formula	symmetry	theory	rms vibrational amplitude of copper in the c direction at 298 K [Å]	u_rms of Cu perpendicular to c at 298 K [Å]	rms vibrational amplitude of magnesium in the c direction at 298 K [Å]	u_rms of Mg perpendicular to c at 298 K [Å]	rms vibrational amplitude of oxygen in the c direction at 298 K [Å]	u_rms of O perpendicular to c at 298 K [Å]
Cu2MgO4	I41/a	r²SCAN	0.058	0.065	0.119	0.082	0.071	0.079